Simulation summary

When Y3ZnAl3Sn2 (P-62m) is calculated with r2SCAN, the mean imaginary part of the interband dielectric function from 800 to 2500 nm is 23.

We ran r2SCAN on tetragonal SrNb2As2 (I4/mmm) and found that its mean imaginary part of the interband dielectric function from 800 to 2500 nm is 10.

When Ba3CaPt (Pm-3m) is calculated with r2SCAN, the mean imaginary part of the interband dielectric function from 800 to 2500 nm is 25.

We ran r2SCAN on cubic NbPtCuZn (F-43m) and found that its mean imaginary part of the interband dielectric function from 800 to 2500 nm is 26.

We ran r2SCAN on tetragonal Ti4Ir5Cu (P4/mmm) and found that its mean imaginary part of the interband dielectric function from 800 to 2500 nm is 29.

When orthorhombic Ag4Au2Ga (Cmmm) is calculated with r2SCAN, the mean imaginary part of the interband dielectric function from 800 to 2500 nm is 45.

We ran r2SCAN on tetragonal Sc3NiZn2 (P4/mmm) and found that its mean imaginary part of the interband dielectric function from 800 to 2500 nm is 17.

When orthorhombic SrCa2Ge4 (Immm) is calculated with r2SCAN, the mean imaginary part of the interband dielectric function from 800 to 2500 nm is 15.

When monoclinic AgAuTe (C2/m) is calculated with r²SCAN+rVV10, the mean imaginary part of the interband dielectric function from 800 to 2500 nm is 3.3.

We ran r2SCAN on tetragonal NbCrPt2 (P4/mmm) and found that its mean imaginary part of the interband dielectric function from 800 to 2500 nm is 33.

When ScPd8Bi2 (C2/m) is calculated with r2SCAN, the mean imaginary part of the interband dielectric function from 800 to 2500 nm is 43.

When orthorhombic Rh2SnSb (Pmc2_1) is calculated with r2SCAN, the mean imaginary part of the interband dielectric function from 800 to 2500 nm is 21.